At the DFT-LDA level, Zr2HfGeO8 (I-4) shows an enthalpy of mixing ΔH_mix from the I41/a end members ZrGeO4 and ZrHfO4 of -10.50 meV/atom.